Simulation summary

[r2SCAN] Nb2CrFe3 [#194], substitutional Hf impurity at the Nb site (HfNb), 1 in 12 (remark: doubtful): substitutional energy = -0.29 eV
[PBEsol] YSc6InN8 [#12], substitutional Si impurity at the N site (SiN) (next to 4 Sc and 2 Y), 1 in 16: substitutional energy = 6.97 eV
[r2SCAN] Cs2HfBr2Cl3I [#42]: transverse elastic wave velocity in the polycrystal = 1.194 km s⁻¹, θD^el = 119.2 K
[PBEsol] CoPtCu2 [#139], (100) surface plane, 3.6 Å film: density of electronic states g(E) within roughly 0.2 eV on either side of the Fermi level = 1.435 states/eV per atom, spin polarisation near the Fermi level = -78.42 %, largest single-site spin moment (m_max) = 1.947 Bohr magnetons
[SevenNet-0 (machine-learned potential)] Sc4In2O [I4/mmm], (001) surface, 7.5 Å film: surface energy = 0.64 J/m2
[r2SCAN] MgPt2Al [#139], neutral Al vacancy (VAl), 32-atom cell: density of electronic states g(E) within roughly 0.4 eV on either side of the Fermi level = 0.213 states/eV per atom
[r2SCAN] Ag2In2Sn [P4/mbm], (100) surface, 4.1 Å film: work function = 3.99 eV
[rVV10] Hf4Se7Te [P3m1], As substituting for Se (site 6 of 7), 1 in 21: substitutional energy = 1.94 eV